Calculated properties

With DFT (r2SCAN), we obtain for amorphous InGaZnO4 (cooled at 3 K/ps) (remark: a learned potential made the glass) a high-frequency relative permittivity (ε_∞) of 4.03 and a density of 5.88 g/cm³.